{"formula": "monoclinic Rb2TeI4Br2", "sg": "C2/m", "xc": "r2SCAN+rVV10 shifted to the HSE06 gap", "computed absorption onset relative to the band gap [eV]": 0.32, "absorption threshold for vertical transitions at α = 10 μm⁻¹ [eV]": 2.46, "direct absorption coefficient at 589 nm [per μm]": 0.00, "ideal PCE at 0.5 μm absorber thickness (direct transitions only) [%]": 12.8}
{"formula": "orthorhombic Pd6Hf5Mg", "sg": "Immm", "xc": "r²SCAN", "hyperbolic bandwidth [eV]": 0.00, "interband ε_2 averaged over 800–2500 nm": 40}
{"formula": "hexagonal FrAs4O6I", "sg": "P6/mmm", "xc": "r2SCAN+rVV10", "E_f [eV atom⁻¹]": -1.41}
{"formula": "hexagonal PdNiSr2P2", "sg": "P-6m2", "xc": "r²SCAN", "hyperbolic bandwidth [eV]": 0.63, "interband ε_2 averaged over 800–2500 nm": 11}
{"formula": "trigonal ZnMg2K3F9", "sg": "P-3m1", "xc": "r²SCAN", "mean atoms-in-molecules (AIM) charge on K [e]": 0.89, "mean atoms-in-molecules (AIM) charge on Mg [e]": 1.79, "mean atoms-in-molecules (AIM) charge on Zn [e]": 1.52, "mean atoms-in-molecules (AIM) charge on F [e]": -0.86}
{"formula": "orthorhombic Pd4NbTi", "sg": "Pmmm", "xc": "r²SCAN", "resistivity × MFP, worst axis [×10⁻¹⁶ Ω m²]": 21.7}
{"formula": "RbBiCr2O8", "sg": "Pnna", "xc": "r²SCAN", "convex hull distance ΔE_hull [meV/atom]": 0.0, "cohesive energy [eV atom⁻¹]": 4.58, "density [g cm⁻³]": 4.66, "heat of formation with spin-orbit effects included [eV atom⁻¹]": -1.812}
{"formula": "triclinic C9H11ClN4", "sg": "P-1", "xc": "r2SCAN+rVV10 shifted to the HSE06 gap", "refractive index n at 24° from [010] (λ = 589 nm)": 1.53, "real part of the refractive index at 589 nm with the electric field 20° off the a axis": 1.76, "n (λ = 589 nm, E at 35° to c)": 2.14}